Computed values

formula; case; functional; remark; result
pristine wurtzite ZnO(10-10); "C atom (in C2H6In; bonded to 3 H and In; one of 2 alike) of the adsorbed product of the step InMe3 → InMe2* + Me*, surface coverage 0.75 nm⁻²"; r²SCAN+rVV10; the product may have lower forms; "shortest bond length C-H 1.09 Å; longest bond length C-H 1.10 Å; bond length C-In 2.16 Å; height above the adsorbate-free surface's top heavy atom 2.6 Å"
Ru(0001) surface with a 1/4 ML p(2×2) oxygen adlayer in hcp hollow sites; "C atom (in C2H5; bonded to 2 H and C, and to 2 Ru of the surface) of reacted ZnEt2 (split into C2H5Zn (on Ru) and C2H5 (on Ru)), surface coverage 0.57 nm⁻²"; r²SCAN+rVV10; other products may be lower; "shortest bond length C-H 1.10 Å; longest bond length C-H 1.12 Å; bond length C-C 1.51 Å; shortest bond length C-Ru (to the surface) 2.18 Å; longest bond length C-Ru (to the surface) 2.41 Å; height above the adsorbate-free surface's top heavy atom 0.8 Å"
hydroxylated α-Al2O3(0001) surface with 15.3 bridging OH groups per nm²; "C atom (in a molecule with no bond to the surface; bonded to 2 H and 2 C; one of 2 alike) of intact adsorbed (benzene)(1,3-cyclohexadiene)ruthenium, surface coverage 0.73 nm⁻²"; r²SCAN+rVV10; -; "shortest bond length C-H 1.09 Å; longest bond length C-H 1.10 Å; shortest bond length C-C 1.52 Å; longest bond length C-C 1.53 Å; height above the adsorbate-free surface's top heavy atom 5.3 Å"